ordered Sn0.5Si0.5O2 (space group Cmmm), ε_[001] = +2%, uniaxial by hybrid DFT (HSE06) → calculated direct band gap 4.005 eV
C2HgN2 (space group I-42d), pressure: 1 GPa by rVV10 → calculated direct band gap 4.690 eV